adsorbed Hf(NH₃)Br₄ on Hf/N-terminated HfN(100); rev-vdW-DF2 (remark: this method missed its lab check; the program warned about an electronic state); energy of formation from Hf(s), HBr(g), NH₃(g) and H₂(g) -11.11 eV
adsorbed SiF₂N(CH₃)₂ on Si-terminated NbSi₂(101̄2); rev-vdW-DF2 (remark: this method missed its lab check); formation energy with respect to gaseous CH₄, NH₃, SiH₄, HF and H₂ -2.70 eV
SiClCH₂CHCH₂ on Si-terminated RhSi(011) in the MnP structure, indexed with b < a < c; r2SCAN+rVV10//rev-vdW-DF2 (remark: the same calculation in rev-vdW-DF2 missed its lab check); formation energy relative to CH₄(g), SiH₄(g), HCl(g) and H₂(g) 0.49 eV
molecular N₂ trapped interstitially in an amorphous In/Ga/Zn oxide, In:Ga:Zn = 1:1:2, adjacent to a void, where the charge 0 state is an N₂ molecule with no metal bound to either N, Fermi energy at the conduction band edge, relative to gaseous N₂; HSE06 (relaxed in HSE06) (remark: a learned potential made the glass; not checked against measurements; without dispersion; one site in one model); formation energy in charge state 0 0.60 eV
interstitial H in non-crystalline In-Zn oxide of metal ratio In:Zn = 2:1, averaged over 4 sites with the hydroxyl O coordinated by 1 In and 2 Zn, EF at the CBM, referenced to ½H₂; DFT-HSE06 (remark: a learned potential made the glass; not checked against measurements); formation energy in charge state +1 -1.29 eV
cyclo[CH(SiI)CHCHCHCH] adsorbed on the Ni-terminated (100) surface of δ-Ni₂Si (lattice axes b < a < c); RPBE//rev-vdW-DF2 (remark: the same calculation in rev-vdW-DF2 missed its lab check); formation energy relative to HI(g), SiH₄(g), CH₄(g) and H₂(g) 4.80 eV
adsorbed SiH₂N(CH₃)₂ on Si-terminated CoSi₂(111); optB88-vdW//rev-vdW-DF2 (remark: the same calculation in rev-vdW-DF2 missed its lab check); formation energy relative to CH₄(g), NH₃(g), SiH₄(g) and H₂(g) -0.10 eV
near-interface V_O, amorphous HfO₂ on 1L WSe₂, 4.2 Å inside amorphous HfO₂ from interface 2, site coordinated by 3 Hf, Fermi level at the valence band maximum of single-layer WSe₂, relative to O₂ molecules; r2SCAN+rVV10 (remark: one site in one model; a nearby site is lower; a lower state of another sort isn't counted; a lower structure may be missing; not checked against measurements); defect formation energy in charge state +2 3.72 eV
N(CH3)2 adsorbed on Rh(111) precovered with 6.0 N per nm², 1.01 nm² cell; r2SCAN+rVV10//rev-vdW-DF2 (remark: the same calculation in rev-vdW-DF2 missed its lab check on clean surfaces; the layer has a lower arrangement that the search missed; the slab's lower magnetic state isn't used); formation energy relative to CH₄(g), NH₃(g) and H₂(g) 1.70 eV; adsorption energy penalty vs. the clean surface (positive = weaker binding) 0.52 eV
an O vacancy near the interface of amorphous Al2O3 on amorphous SiO2, 1.4 Å into the amorphous SiO2 from interface 2, at a site bonded to 1 Al + 1 Si, Fermi level at the VBM of amorphous Al2O3, against O2 molecules; DFT-HSE06 (remark: one site in one model; not checked against measurements); defect formation energy in charge state +2 -0.74 eV
cyclic adsorbate cyclo[CH(O)CHCHCHCH] on a Ru(101̄5) slab; r2SCAN+rVV10//rev-vdW-DF2 (remark: the same calculation in rev-vdW-DF2 missed its lab check); formation energy relative to H₂O(g), CH₄(g) and H₂(g) 4.52 eV
adsorbed Mo atom on Si-terminated t-MoSi₂(112); optB88-vdW//rev-vdW-DF2 (remark: the same calculation in rev-vdW-DF2 missed its lab check); ΔE_form vs. Mo(s) 0.71 eV
chlorine substituting for oxygen in amorphous InGaZnO₄ with a low density of 5.53 g/cm³, former O site (4 × In, originally 2.14, 2.18, 2.25, 2.26 Å), EF at CB edge, vs. 1/2 Cl₂ and 1/2 O₂; HISS (remark: a learned potential made the glass; not checked against measurements; one site in one model); formation energy in charge state +1 1.16 eV
Cl on O's site in amorphous In-Zn oxide (In:Zn = 1:1), at an O site originally bonded to Zn at 1.93 Å, In at 2.11 Å, In at 2.13 Å, In at 2.62 Å, Fermi level at the conduction band minimum, against ½Cl2 and ½O2; DD-PBE0 (remark: a learned potential made the glass; not checked against measurements; one site in one model; in a larger cell the conduction band may take its electrons; includes a lasting rearrangement of the glass); formation energy in charge state -1 2.70 eV
NH₂ on N(CH₃)₂/Mo(110) at a precoverage of 4.5 N(CH₃)₂/nm², 1.12 nm² surface supercell; rev-vdW-DF2 (remark: this method missed its lab check on clean surfaces; the layer rearranges into a higher form than its reference, and a lower one may exist); ΔEf [NH₃(g)/H₂(g) reference] -0.84 eV; adsorption energy penalty vs. the clean surface (positive = weaker binding) 0.40 eV
adsorbed cyclo[CH(SiH₂)CHCHCHCH] on the Si-terminated NiSi₂(111) surface; r2SCAN+rVV10//rev-vdW-DF2 (remark: the same calculation in rev-vdW-DF2 missed its lab check); formation energy relative to SiH₄(g), CH₄(g) and H₂(g) 5.00 eV
SiHBr2 adsorbed on Si-terminated C49-TiSi2(021) (axes a < c < b); RPBE//rev-vdW-DF2 (remark: the same calculation in rev-vdW-DF2 missed its lab check); formation energy relative to HBr(g), SiH₄(g) and H₂(g) -1.59 eV
Pt(CH3C(O)CHC(CH2)O) adsorbed on Si-terminated PtSi(011) (axes b < a < c); RPBE//rev-vdW-DF2 (remark: the same calculation in rev-vdW-DF2 missed its lab check); energy of formation from Pt(s), CH₄(g), H₂O(g) and H₂(g) 5.93 eV
an interstitial N2 molecule in amorphous In-Zn oxide (In:Zn = 5:1), at a site beside a void where it rests at charge 0 as an N2 molecule, with N bonded to In at 2.53 Å, and N bonded to In at 2.57 Å, Fermi level at the conduction band minimum, against N2 gas; DFT-r2SCAN (remark: a learned potential made the glass; not checked against measurements; without dispersion; one site in one model; includes a lasting rearrangement of the glass); formation energy in charge state 0 1.01 eV
C2 on W(110); optB88-vdW//rev-vdW-DF2 (remark: the same calculation in rev-vdW-DF2 missed its lab check); ΔEf [CH₄(g)/H₂(g) reference] 1.36 eV
missing O atom near the interface of noncrystalline Al₂O₃ with the β-Ga₂O₃(2̄01) surface, 4.4 Å into the amorphous Al2O3 from interface 2, at a site bonded to 3 Al, Fermi level at the VBM of β-Ga2O3, against O2 molecules; DFT-r2SCAN (remark: one site in one model; not checked against measurements); defect formation energy in charge state +1 3.06 eV; defect formation energy in charge state 0 6.82 eV
atomic P adsorbed on Mo/N-terminated β-Mo2N(001); optB88-vdW//rev-vdW-DF2 (remark: the same calculation in rev-vdW-DF2 missed its lab check); ΔEf [PH₃(g)/H₂(g) reference] -2.43 eV
peroxide O-O bond arising from self-trapping of holes (net charge +2) in amorphous In-Ga-Zn-O with [In]:[Ga]:[Zn] = 1:2:1, on atoms within a few Å of an O site at the top of the valence band, originally bonded to Ga at 1.78 Å, Zn at 1.96 Å, In at 2.02 Å, Fermi level at the conduction band minimum, against the perfect film; DFT-r2SCAN (remark: a learned potential made the glass; not checked against measurements, and a related check on crystals missed; one site in one model; includes a lasting rearrangement of the glass); formation energy in charge state +2 2.79 eV
AlH3Cl adsorbed on Al/Ni-terminated NiAl(110); rev-vdW-DF2 (remark: this method missed its lab check); formation energy, ΔE_form, using solid Al, HCl gas and H₂ gas as references -2.35 eV
O vacancy occupied by a single H atom in amorphous In-Ga-Zn-O (In:Ga:Zn = 1:3:6), 1 Ga and 3 Zn in the site's coordination shell, average of 8 such sites, electron chemical potential at the CBM, atomic references ½O₂ and ½H₂; DFT-HSE06 (remark: a learned potential made the glass; not checked against measurements; some of its traps are shallow in r2SCAN, and may ionise in a larger cell); formation energy in charge state -1 4.43 eV
an O vacancy in amorphous In-Ga-Zn oxide (In:Ga:Zn = 3:1:2), mean over 3 sites with 2 In + 1 Zn around the O site, Fermi level at the conduction band minimum, against ½O2; DFT-HSE06 (remark: a learned potential made the glass; not checked against measurements); formation energy in charge state +2 1.94 eV
a-InGaZnO (In:Ga:Zn = 2:1:2) with one O atom replaced by N, averaged over sites, EF = CBM, ½N₂ and ½O₂ references; DFT-r2SCAN (remark: a learned potential made the glass; not checked against measurements, and a related check on crystals missed); formation energy in charge state +1 5.17 eV; formation energy in charge state -1 4.19 eV
PF adsorbed on Al-terminated RuAl(100); optB88-vdW//rev-vdW-DF2 (remark: the same calculation in rev-vdW-DF2 missed its lab check; some starts fell apart, so it may be short-lived); formation energy relative to HF(g), PH₃(g) and H₂(g) -1.17 eV
SiClOH on Si-terminated tetragonal WSi₂(112); optB88-vdW//rev-vdW-DF2 (remark: the same calculation in rev-vdW-DF2 missed its lab check); formation energy relative to H₂O(g), SiH₄(g), HCl(g) and H₂(g) -2.37 eV
F_O in amorphous Ga-Zn oxide (Ga:Zn = 5:1), relative to half a molecule each of F₂ and O₂, electron chemical potential at the CBM, O site originally bonded to Ga at 1.79, 1.88 and 1.91 Å; DFT-HSE06 (remark: a learned potential made the glass; not checked against measurements; one site in one model); formation energy in charge state +1 1.00 eV; formation energy in charge state -1 -0.35 eV
adsorbed CHCHCHCHCH on Al/Rh-terminated RhAl(110); RPBE//rev-vdW-DF2 (remark: the same calculation in rev-vdW-DF2 missed its lab check); ΔEf [CH₄(g)/H₂(g) reference] 7.70 eV
SiH₂SiH₂(ads) on HfSi(210) (Si-term., b < c < a); optB88-vdW//rev-vdW-DF2 (remark: the same calculation in rev-vdW-DF2 missed its lab check); ΔEf [SiH₄(g)/H₂(g) reference] -1.48 eV